Simulation summary

1. amorphous TiO2 with 4.1×10¹⁴ OH/cm², tricarbonyl(trimethylenemethane)ruthenium adsorbed on a full inhibitor layer of aniline (bound by aniline + OH* → C6H6N* + H2O; 2.7 per nm²), 10 Pa gas pressure, 1.46 nm² cell: transition-state theory on HSE06-D3(BJ)//r2SCAN+rVV10 (remark: not checked against measurements; one patch of a glass that a learned potential made; with estimated vibrations) log₁₀ of the equilibrium fractional surface coverage of the undissociated molecule at 250 °C, reactions excluded -5.1
2. amorphous InGaZnO4 (a-InGaZnO4), O atom (bonded to 1 In and 2 Ga; 3.20 Å from the defect) at an O vacancy (charge 0; the missing O was bonded to 1 In and 3 Zn; nearest metals Zn at 1.6 Å, Zn at 1.8 Å, In at 1.9 Å, Zn at 2.5 Å and Ga at 3.3 Å): HSE06 on r2SCAN geometries (remark: such values missed their lab check; a learned potential made the glass) nuclear quadrupole coupling constant C_Q of ¹⁷O 4.55 MHz
3. gaseous Mo(C4H6)(CO)3⁺, cation of: (butadiene)tricarbonylmolybdenum: ωB97M-V//ωB97X-D3(BJ) spin multiplicity of the ground state 2
4. O vacancy with added NH near the interface of Si4O5N2 on Si(001), 0.3 angstroms inside the Si4O5N2 (amorphous) from interface 1: TASK (remark: one site in one model; one charge is only metastable; the passivant doesn't stay bonded at the defect; its rebonding leaves an atom further out short of a bond; the same calculation in HSE06 missed its lab check) thermodynamic transition level ε(0/-2) relative to the Si valence band maximum 2.17 eV